DFT results

Au$_{2}$RhBa (R-3m, no. 166)
functional: r2SCAN
resistivity from phonons at 300 K (in the basal plane): 20.89 μΩ cm
resistivity from phonons at 300 K (along c): 129.9 μΩ cm
electron-phonon coupling constant λ: 0.396
electrons' mean free path at 300 K: 6.437 nm

TiNbGa6 (P4/mmm)
functional: r2SCAN
resistivity from phonons at 300 K (in the basal plane): 15.59 μΩ cm
resistivity from phonons at 300 K (along c): 18.39 μΩ cm
electron-phonon coupling constant λ: 0.145
electrons' mean free path at 300 K: 16.83 nm

Ag$_{2}$SrSi$_{2}$ (I4/mmm, no. 139), in the unit cell of SrAg$_{2}$Zn$_{2}$
functional: PBEsol
resistivity from phonons at 300 K (in the basal plane): 17.39 μΩ cm
resistivity from phonons at 300 K (along c): 9.824 μΩ cm
electron-phonon coupling constant λ: 0.357
electrons' mean free path at 300 K: 10.79 nm

BaSrPdZn (R3m)
functional: r2SCAN
resistivity from phonons at 300 K (in the basal plane): 30.79 μΩ cm
resistivity from phonons at 300 K (along c): 33.25 μΩ cm
electron-phonon coupling constant λ: 0.201
electrons' mean free path at 300 K: 10.45 nm

NiRu$_{2}$ (P-3m1, no. 164), +2.4% biaxial strain parallel to (0001), zero out-of-plane strain
functional: r2SCAN
resistivity from phonons at 300 K (in the basal plane): 20.04 μΩ cm
resistivity from phonons at 300 K (along c): 30.23 μΩ cm
electron-phonon coupling constant λ: 0.959
electrons' mean free path at 300 K: 2.452 nm

Ag$_{5}$Zn (P4/mmm, no. 123)
functional: r2SCAN
resistivity from phonons at 300 K (in the basal plane): 3.392 μΩ cm
resistivity from phonons at 300 K (along c): 3.233 μΩ cm
electron-phonon coupling constant λ: 0.219
electrons' mean free path at 300 K: 29.40 nm

Al$_{2}$RuNb (P4/mmm, no. 123)
functional: r2SCAN
resistivity from phonons at 300 K (in the basal plane): 16.86 μΩ cm
resistivity from phonons at 300 K (along c): 17.24 μΩ cm
electron-phonon coupling constant λ: 0.468
electrons' mean free path at 300 K: 6.839 nm

VTi$_{2}$Si$_{2}$ (P4/mbm, no. 127)
functional: r2SCAN
resistivity from phonons at 300 K (in the basal plane): 21.02 μΩ cm
resistivity from phonons at 300 K (along c): 23.64 μΩ cm
electron-phonon coupling constant λ: 0.187
electrons' mean free path at 300 K: 9.109 nm